First-principles data

PdPtNi3 (Pm) / HISS (remark: doubtful: it includes the strain energy of another functional's geometry) / energy of mixing from Pt2Ni3 and Pd2Ni3 in the Pm structure: 5.002 meV/atom